Computed values

bilayer of PtSSe (Se-Pt-S from the bottom) on GaS with its upper layer shifted 1/6 of the cell's long diagonal from AbbA AcB stacking, A/B/C positions listed from the lowest plane, anions capitalized, commensurate cell from straining to a common lattice, AbbA BaC is at 1/3
functional: r2SCAN+rVV10
remark: not checked against measurements
total energy relative to the AbbA BaC-stacked bilayer: 41.80 meV per unit cell
vdW gap d_vdW (atomic plane to atomic plane): 3.579 angstrom
potential step (top vacuum minus bottom vacuum): -793.7 mV

Ru2Al3 [I4/mmm, no. 139], Ta_Ru, element-rich limits at μ_i = μ_i(pure element) or where a vacancy formation energy reaches zero, other compounds neglected
functional: optB86b-vdW on r2SCAN geometries
remark: not checked against measurements
solution energy of Ta under Ru-rich conditions, relative to bulk Ta: 1.77 eV
solution energy of Ta under Al-rich conditions, relative to bulk Ta: 0.09 eV

amorphous Ga-Zn oxide (Ga:Zn = 1:2), Zn atom (bonded to 4 O; to 5 O without the defect; 2.27 Å from the defect) at an O vacancy holding one H (charge +1; as H on metal; the missing O was bonded to 1 Ga and 3 Zn; nearest metals Zn at 1.7 Å, Zn at 2.3 Å, Zn at 2.5 Å, Zn at 2.6 Å and Ga at 3.3 Å)
functional: HSE06 on r2SCAN geometries
remark: such values missed their lab check; a learned potential made the glass; includes a lasting rearrangement of the glass
C_Q(⁶⁷Zn): 17.0 MHz

Al8SbAs7 [F-43m], interstitial Ar, an ordered alloy, with the pure elements as reservoirs
functional: rev-vdW-DF2 with HSE06 band edges
remark: a lower state may be missing; not checked against measurements
E_form (E_F at midgap): 3.82 eV
most stable charge state with the Fermi level at midgap: 0.00 e

zinc-blende GaSb [F-43m], Co on Ga's site, charge -1, 3 unpaired electrons, no free-carrier scattering, 1e20 defects/cm³
functional: r2SCAN + T-matrix and Boltzmann transport
remark: this method missed its lab check on dopants that give free carriers; the defect's scattering is probably a little low; leaves out scattering by the defect's spin or reorientation
lattice contribution to thermal conductivity at 300 K including boundary scattering with L_b = 20 nm: 4.23 W/(m K)
lattice contribution to thermal conductivity at 300 K including boundary scattering with L_b = 100 nm: 9.49 W/(m K)
lattice contribution to thermal conductivity at 300 K including boundary scattering with L_b = 1000 nm: 19.2 W/(m K)

(111)-oriented polar orthorhombic ZrO2 (space group Pca2_1) between short-circuited (0001)-oriented ruthenium electrodes, 6 cation planes thick, hcp Ru strained to fit the film, abrupt single-domain model, polarization counted from cubic fluorite, with 1/2 O removed and 1/2 F added for each outermost cation at its top interface, polarized away from the top interface
functional: r2SCAN+rVV10
remark: not checked against measurements
P_⊥(mid-film)/P_⊥(bulk): 118 %

pristine (110) surface of rutile GeO2, ordered monolayer of the sulfonic acid C18H38O3S (R-SO3H → RSO3* + H*, R = octadecyl, H* on a surface anion), grafting density 2.8 molecules/nm², 1 per simulation cell
functional: rev-vdW-DF2
remark: not checked against measurements; sensitive to the slab's thickness
reaction energy per molecule relative to the uncoated surface and gas-phase molecules (negative = favorable): -3.66 eV
grafting energy per unit area from the vapour onto the ungrafted surface (negative = favourable): -10.3 eV/nm²

iPrOH adsorbed on fluorinated wurtzite ZnO(10-10), with 11.9 F per nm², adsorbed without dissociation, 0.75/nm²
functional: RPBE-D3//r2SCAN+rVV10
remark: not checked against measurements; the surface is metastable, as it has a lower form; a bond of the surface opens
electronic adsorption energy ΔE_ads, exothermic negative: -1.06 eV

zinc-blende GaAs, H_i-Ga_As, spin-polarized, total moment 1 μB at charge state 0 and 0 μB at charge state -1
functional: r2SCAN
remark: such values missed their lab check
effective harmonic phonon energy of the q = 0 potential energy curve in the 0/-1 configuration coordinate diagram: 15 meV
E_rel (q = -1, from the q = 0 geometry): 0.18 eV
S_HR in charge state -1, from the geometry of charge state 0: 9.4
effective harmonic phonon energy of the q = -1 potential energy curve in the 0/-1 configuration coordinate diagram: 19 meV
PL FWHM (0 K, electron capture, initial charge 0): 0.15 eV

reaction Ni(Me-amd)* → Ni(CH3NC(CH3)NCH2)* + H* on Al-terminated NiAl(100), Me-amd: N,N'-dimethylacetamidinate
functional: RPBE//rev-vdW-DF2
remark: this method puts whole depositions too far uphill
reaction energy with each species adsorbed separately: -0.29 eV

first transition state for Si–O bond cleavage in Si(OSiH3)F2-OSiH3 (SiO2 cluster model) by H3PO4 in water, 1 further explicit water, etchant at 1 mol/L, associative path; at this point: Si-O forms
functional: ωB97M-V/SMD//B3LYP-D4
Wiberg bond order between the central Si and the leaving O: 0.72
IAO atomic charge at the Si centre: 2.00 e
IAO partial charge of the leaving oxygen atom: -1.02 e
Wiberg bond order of the Si–O bond being formed: 0.22

amorphous Al2O3 on amorphous InGaZnO4, Ga atom (bonded to 5 O at 1.86 to 2.00 Å; 2.7 Å from the defect's centre; 0.8 Å into the amorphous InGaZnO4 from the interface) at an O vacancy with added S (charge +6; 2.3 Å into the amorphous InGaZnO4 from the interface) in a stack
functional: HSE06
remark: one small model of the interface; includes a wider rearrangement of the stack; an unsure alignment; atoms move off their sites; the passivant doesn't stay bonded at the defect
IAO-derived net atomic charge q(Ga) in the ground state: 1.13 e

clean (001) face of ZrO2 in the monoclinic phase, etch step *ZrF3 + HF(g) → *ZrF3-F + H (on 1 F) (HF splitting its H-F bond; once the site has reacted with 3 HF), in-plane cell area of 1.07 nm²
functional: r2SCAN+rVV10
remark: not checked against measurements; the surface is metastable, as it has a lower form
adsorption energy of the pre-reaction complex (negative if exothermic): -0.67 eV
E_product,min − E_reactants for the same dissociation, product bonding not necessarily as written: -0.23 eV

reaction chd* → cyclo[CH2CHCHCHCHCH]* + H* on Mo(110) precovered with 1.7 PhEt per nm², 1.75 nm² cell, PhEt: ethylbenzene, chd: 1,3-cyclohexadiene
functional: rev-vdW-DF2
remark: this method missed its lab check on clean surfaces' barriers; the layer rearranges into a higher form than its reference, and a lower one may exist; the search may have missed a lower arrangement of the layer
activation energy from the adsorbed reactant: 0.30 eV

amorphous SiO2 with 4.1 OH per nm², etch step (*O)3Si(OH) + HF(g) + HF(g) → (*O)2SiF(OH) + *OH + HF(g) (HF breaking the Si-O back bond, with a second HF as the proton's relay), at a site where one Si atom starts bonded to O at 1.59, O at 1.61, O at 1.64, O at 1.65 Å, 1.45 nm² cell
functional: rev-vdW-DF2//r2SCAN+rVV10
remark: r2SCAN+rVV10 missed its lab check on barriers; a higher saddle may lie on the way; one patch of a glass that a learned potential made; one site of one small amorphous model; the saddle covers only part of the step; the surface is metastable, as it has a lower form
activation barrier relative to the adsorbed state: 1.28 eV

MnCl2(10-14), reaction Mn* + 2 Cl* + 2 C2H6(g) → Mn vacancy + Mn(C2H5)2(g) + 2 HCl(g) at a top Mn atom (originally bonded to 5 Cl), cell area 1.58 nm²
functional: RPBE//r2SCAN+rVV10
remark: r2SCAN+rVV10 missed its lab check on which materials etch
energy change of the overall reaction per etched atom: 5.59 eV